Computed values

Calculations on a single Pd adatom at a close-packed step of fcc Co(100) with transition-state theory on r2SCAN+rVV10 with RPBE's prefactor (remark: this method missed its lab check on barriers) yield a rate constant k(25 °C) per path for descent of the step by hopping of 0.0074 s⁻¹, a rate constant k(100 °C) per path for descent of the step by hopping of 6.1 s⁻¹, a rate constant k(250 °C) per path for descent of the step by hopping of 13000 s⁻¹ and a rate constant k(400 °C) per path for descent of the step by hopping of 890000 s⁻¹.

Calculations on a single Fe adatom at a densely packed step edge of Pt(100) with transition-state theory on PBEsol with r2SCAN+rVV10's prefactor (remark: the same calculation in r2SCAN+rVV10 missed its lab check on barriers) yield a rate constant k(25 °C) per path for descent of the step by hopping of 1e-09 s⁻¹, a rate constant k(100 °C) per path for descent of the step by hopping of 2.3e-05 s⁻¹, a rate constant k(250 °C) per path for descent of the step by hopping of 2.1 s⁻¹ and a rate constant k(400 °C) per path for descent of the step by hopping of 1100 s⁻¹.

Calculations on a single Sb adatom at a densely packed step edge of Ag(100) with transition-state theory on PBEsol with r2SCAN+rVV10's prefactor (remark: the same calculation in r2SCAN+rVV10 missed its lab check on barriers) yield a rate constant k(25 °C) per path for descent of the step by hopping of 5.3e-09 s⁻¹, a rate constant k(100 °C) per path for descent of the step by hopping of 7.6e-05 s⁻¹, a rate constant k(250 °C) per path for descent of the step by hopping of 4.1 s⁻¹ and a rate constant k(400 °C) per path for descent of the step by hopping of 1700 s⁻¹.

With transition-state theory on PBEsol with r2SCAN+rVV10's prefactor, we obtain for a single Ti adatom at a B step (with a triangular microfacet) of Ir(111) (remark: the same calculation in r2SCAN+rVV10 missed its lab check on barriers) a rate constant k(25 °C) per path for descent of the step by hopping of 47 s⁻¹, a rate constant k(100 °C) per path for descent of the step by hopping of 7000 s⁻¹, a rate constant k(250 °C) per path for descent of the step by hopping of 2.1e+06 s⁻¹ and a rate constant k(400 °C) per path for descent of the step by hopping of 5.1e+07 s⁻¹.

With transition-state theory on RPBE with r2SCAN+rVV10's prefactor, we obtain for a single Pd adatom at a B step (with a triangular microfacet) of Al(111) (remark: the same calculation in r2SCAN+rVV10 missed its lab check on barriers; the adatom is metastable, as it's lower once it enters or rearranges the surface) a rate constant k(25 °C) per path for descent of the step by hopping of 2500 s⁻¹, a rate constant k(100 °C) per path for descent of the step by hopping of 160000 s⁻¹, a rate constant k(250 °C) per path for descent of the step by hopping of 1.9e+07 s⁻¹ and a rate constant k(400 °C) per path for descent of the step by hopping of 2.6e+08 s⁻¹.